Calculated properties

LiZn8GaSe9S (Pm), no spin by r2SCAN+rVV10 -> energy of formation -0.8 eV/atom
Pd38Zn6As (Amm2) by r²SCAN -> density 11.20 g/cm³, energy above competing phases 33 meV/atom, cohesive energy 3.92 eV/atom, states at Fermi level 0.99 per eV per atom
Cs3K2Mg4F13 (I4/mmm) by r2SCAN+rVV10 -> energy of formation -3.5 eV/atom
MgAl2SiN4 (I-42m), interstitial Na by the study of a defect (r2SCAN, against HSE06's band edges) -> defect's formation energy in mid-gap, under the growth that favours it 4.47 eV, mid-gap cost of interstitial Na from its element 4.47 eV